Simulation summary

1. CoBr2Cl in Cmcm: r2SCAN meta-GGA (remark: doubtful: it includes the strain energy of another functional's geometry) energy of mixing from CoCl3 and CoBr3 in the P63/mcm structure 0.330 meV/atom